Crystal & Space group & Case & Functional & Result & measured \\
\hline
Mg7Sc16VO32 & P-43m & - & r²SCAN0 & ρ 3.63 g/cc; formation energy with respect to competing phases 68 meV/atom & - \\
Sn5SbTe4 & I4/m & - & r²SCAN+rVV10 & ρ 6.60 g/cc; formation energy with respect to competing phases 16 meV/atom; cohesive energy 3.23 eV atom⁻¹; D(EF) 0.36 per eV per atom & - \\
RuCuZn2 & P4/mmm & - & r²SCAN & ρ 9.51 g/cc; formation energy with respect to competing phases -15 meV/atom; cohesive energy 3.42 eV atom⁻¹; D(EF) 0.36 per eV per atom & - \\
Hg2CdSe3 & Imm2 & - & r²SCAN & ρ 7.08 g/cc; formation energy with respect to competing phases 8 meV/atom; cohesive energy 2.02 eV atom⁻¹; D(EF) 0.00 per eV per atom & - \\
Hf2TiC2 & Fddd & - & r²SCAN+rVV10 & ρ 10.23 g/cc; formation energy with respect to competing phases 27 meV/atom; cohesive energy 7.66 eV atom⁻¹; D(EF) 0.41 per eV per atom & - \\
L21 Cu2TiIn & - & - & r²SCAN & ρ 8.08 g/cc; formation energy with respect to competing phases 3 meV/atom; cohesive energy 3.88 eV atom⁻¹; D(EF) 0.45 per eV per atom & - \\
ZrNi2Al5 & I4/mmm & - & r²SCAN & ρ 4.93 g/cc; formation energy with respect to competing phases 3 meV/atom; cohesive energy 4.74 eV atom⁻¹; D(EF) 0.29 per eV per atom & - \\
Ba8Sr23IrO32 & Pmmm & - & PBE0 & ρ 5.46 g/cc; formation energy with respect to competing phases 104 meV/atom & - \\
Mg4Te3S & P-43m & - & r²SCAN+rVV10 & ρ 3.51 g/cc; formation energy with respect to competing phases 48 meV/atom; cohesive energy 3.38 eV atom⁻¹ & - \\
Zr2Ir & Fd-3m & - & r²SCAN & ρ 10.19 g/cc; formation energy with respect to competing phases 71 meV/atom; cohesive energy 6.86 eV atom⁻¹; D(EF) 1.03 per eV per atom & - \\
fcc Sr & - & spin-paired calculation & r²SCAN+rVV10 & ρ 2.61 g/cc; cohesive energy 1.94 eV atom⁻¹; D(EF) 1.52 per eV per atom & Sr (Fm-3m): density = 2.54 g/cm³ (given as specific gravity); Sr (fcc, Fm-3m): cohesive energy = 1.7 eV per atom \\
rocksalt ThN & Fm-3m & - & r²SCAN & ρ 11.83 g/cc; formation energy with respect to competing phases -94 meV/atom; cohesive energy 7.09 eV atom⁻¹; D(EF) 0.51 per eV per atom & density = 11.91 g/cm³ (B1), cohesive energy = 1426 kJ/mol (heats of formation) \\
β-Sr2SiO4 & P21/c & - & r²SCAN & ρ 4.54 g/cc; formation energy with respect to competing phases -59 meV/atom; cohesive energy 6.10 eV atom⁻¹ & Sr2SiO4 (orthorhombic, Pnma): density = 4.5 g/cm³ (298 K) \\
Ag2O3 & Fdd2 & - & r²SCAN & ρ 7.00 g/cc; formation energy with respect to competing phases 86 meV/atom; cohesive energy 2.90 eV atom⁻¹ & density = 7.084 g/cm³ \\
Al3BC & P6_3cm & - & r²SCAN & ρ 2.87 g/cc; formation energy with respect to competing phases -81 meV/atom; cohesive energy 5.12 eV atom⁻¹ & - \\
CTe2 & I-42d & spin-paired calculation & r²SCAN+rVV10 & ρ 6.03 g/cc; cohesive energy 3.30 eV atom⁻¹; D(EF) 0.063 per eV per atom & - \\
ZnRh2O4 & Fd-3m & - & r²SCAN & ρ 7.20 g/cc; cohesive energy 4.53 eV atom⁻¹ & - \\
BiZr2NbO8 & P-1 & - & r²SCAN+rVV10 & ρ 6.78 g/cc; formation energy with respect to competing phases 25 meV/atom; cohesive energy 6.73 eV atom⁻¹ & - \\
RbNpO3 & Pm-3m & - & r²SCAN+rVV10 & ρ 7.76 g/cc; formation energy with respect to competing phases 48 meV/atom; cohesive energy 5.84 eV atom⁻¹ & - \\
Sc2B & R-3m & - & r²SCAN & ρ 2.80 g/cc; cohesive energy 4.85 eV atom⁻¹; D(EF) 0.559 per eV per atom & - \\
SrBe3O4 & P-62c & - & r²SCAN & ρ 3.64 g/cc; formation energy with respect to competing phases -11 meV/atom; cohesive energy 6.04 eV atom⁻¹ & - \\
Ti3Ge & I-4 & - & r²SCAN & ρ 5.36 g/cc; formation energy with respect to competing phases 16 meV/atom; cohesive energy 4.97 eV atom⁻¹; D(EF) 0.82 per eV per atom & - \\
fluorite ZrO2 & - & - & r²SCAN & ρ 6.21 g/cc; formation energy with respect to competing phases 56 meV/atom; cohesive energy 7.46 eV atom⁻¹ & density = 5.9 g/cm³ (cubic, stabilised with CaO); ZrO2 (phase not stated): cohesive energy = 7.7 eV per atom (heat of atomization, solid oxide) \\
Hf2ZrC2 & R-3m & - & r²SCAN & ρ 10.32 g/cc; formation energy with respect to competing phases 48 meV/atom; cohesive energy 7.63 eV atom⁻¹; D(EF) 0.49 per eV per atom & - \\
Ca23MgSn4O32 & Cmmm & - & r²SCANh & ρ 3.78 g/cc; formation energy with respect to competing phases 26 meV/atom & - \\
wurtzite ZnS & P6_3mc & - & r²SCAN & ρ 4.13 g/cc; formation energy with respect to competing phases -598 meV/atom; cohesive energy 3.18 eV atom⁻¹ & density = 4.09 g/cm³ (wurtzite 2H, X-ray density); ZnS (phase not stated): cohesive energy = 3.16 eV per atom \\
TiAsTe & Immm & - & r²SCAN+rVV10 & ρ 6.91 g/cc; formation energy with respect to competing phases -11 meV/atom; cohesive energy 4.27 eV atom⁻¹; D(EF) 0.11 per eV per atom & - \\
TaCo3Ga2 & P-3m1 & - & r²SCAN & ρ 11.00 g/cc; formation energy with respect to competing phases 34 meV/atom; cohesive energy 4.91 eV atom⁻¹; D(EF) 0.22 per eV per atom & - \\
MgTiGa2 & P4/mmm & - & r²SCAN & ρ 5.39 g/cc; formation energy with respect to competing phases 22 meV/atom; cohesive energy 3.37 eV atom⁻¹; D(EF) 0.28 per eV per atom & - \\
RuGe & Pm-3m & - & r²SCAN & ρ 10.58 g/cc; cohesive energy 5.29 eV atom⁻¹; D(EF) 0.182 per eV per atom & - \\
NaTlO2 & R-3m & - & vdW-DF-cx & ρ 7.89 g/cc; formation energy with respect to competing phases -163 meV/atom & - \\
K2Ga3 & I4/mmm & - & r²SCAN+rVV10 & ρ 3.57 g/cc; formation energy with respect to competing phases -27 meV/atom; cohesive energy 2.42 eV atom⁻¹ & - \\